Hf₂ZrCo₃ (#123) / DFT-PBEsol (remark: without LO-TO splitting) / highest phonon wavenumber at q = 0 (without LO–TO splitting): 188 cm⁻¹